First-principles data

transition-state theory on RPBE//r2SCAN+rVV10 run on 2×1 reconstruction of the clean Si(001) surface, reaction SiHCl3(g) → SiCl3* + H* (dissociative adsorption; SiCl3 goes to the Ge atom and H to the Si atom) at the two atoms of one dimer (bare Si and bare Ge), 2.36 nm² surface cell (remark: r2SCAN+rVV10 missed its lab check on barriers) finished: log rate (base 10, s⁻¹ per free site) with the gas at 1 Torr as the initial state, at 400 °C = -4.5, log rate (base 10, s⁻¹ per free site) with the gas at 1 Torr as the initial state, at 600 °C = -3.1, log rate (base 10, s⁻¹ per free site) with the gas at 1 Torr as the initial state, at 800 °C = -2.2, log rate (base 10, s⁻¹ per free site) with the gas at 1 Torr as the initial state, at 1000 °C = -1.6
r2SCAN+rVV10 run on reorganized amorphous Si3N4 surface with NH2 and NH terminations after displacement of 3.4 NH2 nm⁻² by F, 1.16 nm² surface cell (remark: one patch of a glass that a learned potential made) finished: E_VBM − E_vac for the upper half of the slab = -6.43 eV, conduction band minimum of the slab's upper half relative to vacuum = -1.95 eV
r2SCAN+rVV10 run on non-crystalline MgSiO3, reaction Mg-O + HF → Mg-F + H-O of one molecule with one Mg-O bond, at one 1.86 Å bond picked for a low transition state, with the attacked Mg bonded to 5 O, and the leaving O to 1 Si and 1 Mg at an angle of 148° to the bond, in the product (remark: a learned potential made the glass; the molecule falls apart with no barrier; the attacked bond doesn't fully break) finished: internuclear distance r between the attacked magnesium and the leaving oxygen = 2.02 Å, interatomic distance from the attacked Mg center to the F of the reacting molecule = 2.00 Å, distance between the F of the molecule and the transferred H = 1.38 Å, leaving O–transferred H separation = 1.06 Å
transition-state theory on rev-vdW-DF2//r2SCAN+rVV10 run on bare Ru(0001), RuO4 adsorbed on a full inhibitor layer of hexanethiol (bound by HexSH → C6H13S* + ½ H2; 5.7 per nm²), less one molecule per cell,, 1.57 nm² cell, gas at 10 Pa (remark: not checked against measurements; with estimated vibrations) finished: log10 θeq of the intact molecule at 250 °C, neglecting reactions = 0.0
HSE06 on r2SCAN geometries run on amorphous In-Ga-Zn oxide (In:Ga:Zn = 1:1:4), O atom (neighbours Ga at 1.92 Å (which has 4 O), Zn at 2.02 Å (4 O), Zn at 2.03 Å (3 O), Zn at 2.10 Å (5 O); 2.88 Å from the defect) at an O vacancy (charge +1; the missing O was bonded to 1 In and 3 Zn; nearest metals Zn at 1.7 Å, Zn at 1.9 Å, In at 2.1 Å, Zn at 2.5 Å and Ga at 3.6 Å) (remark: not checked against measurements; a learned potential made the glass; it may ionize in a larger cell; this form is never the stable one in HSE06) finished: ¹⁷O a_iso = -59.1 MHz, principal ¹⁷O hyperfine coupling constant of smallest magnitude = -51.2 MHz, ¹⁷O hyperfine tensor eigenvalue of second-largest magnitude = -51.6 MHz, oxygen-17 principal hyperfine parameter A of largest magnitude = -74.6 MHz
DFT-r2SCAN run on CaPd5 in P6/mmm, r2SCAN structure finished: average Fermi velocity = 4.86 ×10⁵ m/s
DFT-HSE06 run on self-trapped holes (a peroxide at charge +2) in amorphous In2O3, on atoms within a few Å of an O site at the top of the valence band, originally bonded to In at 2.06 Å, In at 2.12 Å, In at 2.35 Å (remark: a learned potential made the glass; not checked against measurements, and a related check on crystals missed; a single hole may be bound too weakly; one site in one model) finished: effective electron correlation energy (U) = -0.99 eV
PBE0-D3(BJ)//ωB97X-D3(BJ) run on cleavage of the MnI(CO)2–CO bond in gas-phase MnI(CO)3 (remark: not checked against measurements; a ground state's spin is unsure) finished: bond dissociation energy (BDE) at 0 K = 0.72 eV
r2SCAN+rVV10 run on initially bare Si(100), with buckled dimers (p(2×2)), after adsorbing 3.4 HF per nm², 1.18 nm² cell finished: N_broken (back bonds, per cell) = 0.0
r2SCAN on r2SCAN+rVV10 geometries run on clean Ir(111) surface, Cl atom (bonded to Si, and to Ir of the surface; one of 3 alike) of intact adsorbed SiCl4, 0.98 nm⁻² coverage (remark: at best metastable, as a reacted form is lower) finished: Cl Bader charge (ground state) = -0.53 e, Bader charge of Cl with the core hole (hole charge included) = -0.03 e, Bader electrons gained by the adsorbate upon core-hole creation (overestimates the charge transfer) = 0.73
DFT-PBEsol run on hydroxylated m-HfO2(-111) with 2.3 terminal and 2.3 bridging OH groups per nm², band of the bend of OH bonded to two Hf (mixed with the Hf-O stretch of OH bonded to two Hf; the 5th highest in wavenumber of 5 such; one mode per cell) at the reacting site after the step (O)2HfCl2* + H2O → (O)2HfCl(OH)* + HCl (earlier: HfCl4 binds at O-H and loses Cl as HCl, then the grafted group loses Cl as HCl to another O-H), cell area 1.3 nm² (remark: not checked against measurements; the product may have lower forms; rough, from few k-points) finished: in-plane infrared intensity Ix + Iy per cell = 130 km/mol
r2SCAN-D4//PBE0-D3(BJ) run on gas-phase reaction As(iPr)3 → As(iPr)2 + iPr finished: bond-breaking enthalpy at 298 K = 213.2 kJ mol⁻¹
transition-state theory on ωB97M-V//r2SCAN+rVV10 run on amorphous Al2O3 (7.2 OH/nm²) after the reaction Ru(dmbd)(CO)3 → Ru(dmbd)(CO)2* + CO, H2 adsorbed, cell footprint 1.11 nm², gas pressure set to 10 Pa (remark: not checked against measurements; one patch of a glass that a learned potential made; the slab has a lower form) finished: log10 θeq of the intact molecule at 250 °C, neglecting reactions = -7.1
harmonic transition-state theory on RPBE//rev-vdW-DF2 run on SiFCH3* ⟶ SiCH3* + F* at the Si-terminated (011) facet of PtSi (lattice constants b < a < c) finished: log10 of the forward rate constant in s⁻¹ at 200 °C = 4.0, log10 of the forward rate constant in s⁻¹ at 300 °C = 5.5, log10 of the forward rate constant in s⁻¹ at 400 °C = 6.5, log10 of the site-normalized backward rate constant in s⁻¹ at unit coverages, 300 °C = 3.3
r2SCAN+rVV10 run on reconstructed fluorinated (010) surface of β-Ga2O3, with F in terminal and bridging sites, following adsorption of 4.4 HF per nm², 1.37 nm² surface cell (remark: a rebuilt layer, which a real surface needn't reach) finished: shift of the vacuum level from the unmodified surface, relative to the potential deep in the slab = -1.31 eV
r2SCAN-D4//ωB97X-D3(BJ) run on gas-phase dissociative electron attachment e⁻ + BCl(NMe2) → BCl⁻ + NMe2 (remark: not checked against measurements) finished: 0 K thermochemical limit for the reaction = 3.66 eV
DFT-HSE06 run on interstitial oxygen in amorphous gallium zinc oxide (Ga:Zn = 1:5), site optimized at q = 0 to a peroxide unit, with Zn neighbors 2.03, 2.04 and 2.06 Å from one O and 1.93 and 2.10 Å from the other (remark: a learned potential made the glass; not checked against measurements, and a related check on crystals missed; a single hole may be bound too weakly; one site in one model) finished: effective electron correlation energy (U) = -0.47 eV
DFT-r2SCAN run on TaC in Fm-3m, Cu migration by the vacancy mechanism, on Ta's site, paired with a vacancy of Ta (remark: this method missed its lab check) finished: Ea for diffusion at constant cv = 4.19 eV
DFT-r2SCAN run on amorphous InGaZnO4 of low density (5.53 g/cm³), O atom (bonded to 1 Ga and 2 Zn; 3.09 Å from the defect) at interstitial H (charge -1; as H on metal; nearest metals Ga at 1.7 Å, Zn at 1.8 Å, Zn at 2.1 Å, Zn at 3.3 Å and Ga at 3.7 Å) (remark: such values missed their lab check; a learned potential made the glass; usually not the lowest form at this charge; includes a lasting rearrangement of the glass) finished: ¹⁷O NMR quadrupolar coupling parameter C_Q = 4.79 MHz, asymmetry parameter η of the electric field gradient tensor = 0.64
r2SCAN+rVV10 on rescaled rev-vdW-DF2 geometries run on subsurface interstitial O under the Al/Ir-terminated IrAl(110) surface, the most weakly bound atom of an adsorbed layer of 9.8 O atoms/nm² (5 per cell), with the others left on the surface, most stable site 2.15 to 4.3 Å deep (remark: the same calculation in rev-vdW-DF2 missed its lab check on pure metals; a whole plane shifted sideways, so it may depend on the slab's size; metastable, as a structure with a displaced host atom lies lower) finished: E − E(O on surface) = 3.76 eV
ωB97M-V//ωB97X-D3(BJ) run on gaseous SbS2, name: antimony disulfide (remark: not checked against measurements) finished: adiabatic ionization energy (rearranged cation) = 7.27 eV, vertical electron affinity (VEA) = 3.25 eV, EA (adiabatic) = 3.49 eV, negative-ion vertical detachment energy = 3.55 eV
DFT-HSE06 run on monoclinic ZrO2 (P21/c) alloyed with Y and Ta at 3.12% and 3.12% of the metal sites, respectively, cell and ions relaxed to zero stress, single Zr30YTaO64 SQS cell (remark: not checked against measurements) finished: smallest pseudocubic lattice constant = 5.154 Å, intermediate edge length of the pseudocubic cell = 5.199 Å, maximum pseudocubic lattice parameter = 5.328 Å
CCSD(T)//ωB97X-D3(BJ) run on the gas-phase ion-pair formation e⁻ + AsH2(OSiMe3) → AsH2⁻ + OSiMe3⁺ (rearranged) + e⁻ (remark: not checked against measurements) finished: 0 K thermochemical limit for the reaction = 8.29 eV
r2SCAN+rVV10 run on one Na atom on free-standing monolayer graphene with a pore from four removed atoms (one C and its three nearest neighbours) edged by 6 atoms each bearing one H, landing site, 74 atoms in the sheet supercell finished: work function on the adatom side of the sheet = 3.47 eV
r2SCAN+rVV10 run on non-crystalline SiO2 with 4.1 surface OH groups per square nanometer, reaction O-[C3H9Si]* + InMe3 → O-InMe2* + [C3H9Si]Me (InMe3 = trimethylindium) at a full inhibitor layer of (dimethylamino)trimethylsilane (bound by SiMe3(NMe2) + H* → SiC3H9* + C2H7N; 2.8 per nm²), 1.45 nm² supercell (remark: not checked against measurements; one patch of a glass that a learned potential made; the slab has a lower form) finished: ΔE‡ relative to the separated reactants = 1.55 eV, activation energy Ea referenced to the adsorbed state = 2.16 eV, energy change of reaction from isolated reactants to adsorbed products = -0.31 eV, energy of the separated products relative to the separated reactants = -0.16 eV
r2SCAN + transition-state theory with a kT/h prefactor run on V_O near the a-HfO2/a-InGaZnO4 interface, 2.6 Å into the amorphous InGaZnO4 from interface 2, total charge 0, reaction: the O vacancy + H2 → 2 H on its cations (remark: one path at one site in one model; not checked against measurements) finished: log10 kf (kf in s⁻¹, ZPE-corrected) at 125 °C = 8.0, log10 kf (kf in s⁻¹, ZPE-corrected) at 400 °C = 10.2, common logarithm of the zero-point-corrected back-reaction rate in s⁻¹ at 125 °C = -0.1, common logarithm of the zero-point-corrected back-reaction rate in s⁻¹ at 400 °C = 5.4
ωB97M-V//ωB97X-D3(BJ) run on gaseous ZrCl(NMe2)⁺, cation of: chloro(dimethylamido)zirconium finished: spin multiplicity of the ground state = 2
DFT-PBEsol run on N1 Ta2 in P-3m1, randomly distributed substitutional S on N sites, 9% of N sites, equivalent to 3.0 per 100 total lattice sites finished: shortest S–S distance = 2.80 Å, shortest S–N distance = 3.05 Å, shortest S–Ta distance = 2.31 Å, shortest N–N distance = 3.02 Å, shortest N–Ta distance = 2.11 Å, shortest Ta–Ta distance = 2.65 Å
ωB97M-V/SMD//B3LYP-D4 run on the second intermediate in the aqueous cleavage of the Si-O bond of Si(OH)F2-OH by HF with H3O⁺, 3 further explicit waters, etchant at 1 mol/L, its parts already together, associative path; at this point: adduct finished: Wiberg index of the scissile Si–O bond to the leaving group = 0.43, IAO partial charge of the central Si = 2.05 e, intrinsic atomic orbital (IAO) charge of the departing oxygen = -0.71 e
r2SCAN-D4//ωB97X-D3(BJ) run on the gas-phase dissociative electron attachment e⁻ + TaCl5(PH3) → TaCl5⁻ + PH3 (remark: not checked against measurements) finished: 0 K thermochemical limit for the reaction = -1.76 eV
DFT-PBEsol run on polar orthorhombic HfO2 with Si substituting for 6.25% of the cations, ε = +1% (biaxial), (111) film, Hf30Si2O64 SQS supercell, uniform P reversal, spacer and polar layers trading places (remark: not checked against measurements) finished: ΔEsw (switching barrier) = 30.7 meV per formula unit, energy of the switched state referenced to the as-built state, dopants staying on the same sites = 0.0 meV per formula unit, Psp (half the switching charge along c) = 38.5 μC/cm²
PBE0-D3(BJ)//ωB97X-D3(BJ) run on the gas-phase dissociative ionization e⁻ + BiCl2 → BiCl + Cl⁺ + 2 e⁻ (remark: not checked against measurements) finished: 0 K thermochemical limit for the reaction = 15.76 eV